gaseous [(AlMe2Cl)2]⁻, doublet, rearranged, anion of: chlorodimethylaluminium dimer by ωB97X-D3(BJ) => Hirshfeld charge per Al atom 0.35 e, Hirshfeld charge per Cl atom -0.32 e, Hirshfeld spin density on each aluminum atom 0.33, Hirshfeld spin density on each chlorine atom 0.05